[DFT (PBE)] HgLuSe2Cl (space group C2/m, monoclinic): calculated density = 6.01 g/cm3, energy relative to competing phases = 50 meV per atom, energy of cohesion = 3.45 eV atom⁻¹